Simulation summary

film of Rb2S3(110) (Cmc21) on PbTiO3(100) (P4mm) | r²SCAN+rVV10 | interfacial work of separation 0.503 J/m² | shortest nearest-neighbor distance across the interface 2.54 angstrom | interfacial dipole energy -1.06 eV
film of RbHoSe2(0001) (R-3m) on WSe2(0001) (P63/mmc) | r²SCAN+rVV10 | interfacial work of separation 0.212 J/m² | shortest nearest-neighbor distance across the interface 3.46 angstrom | interfacial dipole energy -1.78 eV
Sb(01-15) (R-3m) contact to GaF3(0001) (R-3c) | r²SCAN+rVV10 with HSE06 band edges (remark: this method failed a lab check: a barrier's change between two metals on one substrate) | Schottky barrier height for electrons 1.93 eV | Schottky barrier height for holes 5.83 eV
film of C(0001) (P63/mmc) on SnO2(100) (P42/mnm) | r²SCAN+rVV10 (remark: this method failed a lab check: work of separation) | interfacial work of separation 0.338 J/m²
CaSnO3(001) (Pnma) on top of ZnSe(110) (F-43m) | r²SCAN+rVV10 with HSE06 band edges | VBO (film relative to the substrate) -2.22 eV | CBO (film relative to the substrate) -0.354 eV
GaAs(110) (F-43m) on top of AgBr(100) (Fm-3m), coincidence cell 3 | r²SCAN+rVV10 with HSE06 band edges | VBO (film relative to the substrate) 0.581 eV | CBO (film relative to the substrate) -0.0568 eV
monolayer antimonene on TiS2 | r²SCAN+rVV10 with HSE06 band edges (remark: this method failed a lab check: a barrier's change between two contacts, against spectra) | Schottky barrier height for electrons 1.64 eV | Schottky barrier height for holes -0.169 eV
LiBr(100) (Fm-3m) on top of LaAlO3(100) (Pm-3m) | r²SCAN+rVV10 with HSE06 band edges | VBO (film relative to the substrate) 0.537 eV | CBO (film relative to the substrate) 1.80 eV
Pt/AlGaAs2(110) interface | r²SCAN with HSE06 band edges (remark: this method failed a lab check: a barrier's change between two contacts on one III–V crystal; this method failed a lab check: a barrier's change between two nitrides or other such compounds on Si or Ge) | Schottky barrier height for electrons 1.04 eV | Schottky barrier height for holes 0.696 eV
NaF(100) (Fm-3m) on top of LiI(100) (Fm-3m) | r²SCAN+rVV10 with HSE06 band edges | VBO (film relative to the substrate) -3.85 eV | CBO (film relative to the substrate) 0.0227 eV
film of KF(100) (Fm-3m) on LaAlO3(110) (Pm-3m), coincidence cell 2 | r²SCAN+rVV10 | interfacial work of separation 0.564 J/m² | shortest nearest-neighbor distance across the interface 2.45 angstrom | interfacial dipole energy -2.04 eV
Ga0.375Al0.625N/AlN grown on GaN(0001) | HSE06 + SOC | CBO (second layer relative to the first layer) 0.618 eV | calculated band gap of the first layer 4.31 eV | calculated band gap of the second layer 5.08 eV
TiSb2(110) (I4/mcm) contact to ZrSiO4(110) (I41/amd) | r²SCAN+rVV10 with HSE06 band edges (remark: this method failed a lab check: a barrier's change between two metals on one substrate) | Schottky barrier height for electrons 1.89 eV | Schottky barrier height for holes 4.60 eV
film of ZnO(11-20) (P63mc) on NaNO3(10-11) (R-3c) | r²SCAN+rVV10 | interfacial work of separation 0.522 J/m² | shortest nearest-neighbor distance across the interface 2.07 angstrom | interfacial dipole energy 1.50 eV
V2AlC(0001) (P63/mmc) contact to BAs(110) (F-43m) | r²SCAN+rVV10 with HSE06 band edges (remark: this method failed a lab check: a barrier's change between two metals on one substrate) | Schottky barrier height for electrons 1.16 eV | Schottky barrier height for holes 0.590 eV
2D heterostructure PtTeSe/PtS2 | r²SCAN+rVV10 with HSE06 band edges | CBO (top layer relative to the bottom layer) -0.243 eV